According to rev-vdW-DF2, Sn_Si in TiSi(210) (Si/Ti-terminated, site depth 5.0 Å) (cell axes ordered b < c < a) has a height of Sn above the clean surface's top atoms of -4.95 Å, a displacement of Sn from the lattice site of 0.13 Å, a distance from Sn to the nearest Si of 2.56 Å, a distance from Sn to the nearest Ti of 2.62 Å, a Bader charge of Sn of -0.85 e and a largest displacement of a host atom of 0.20 Å.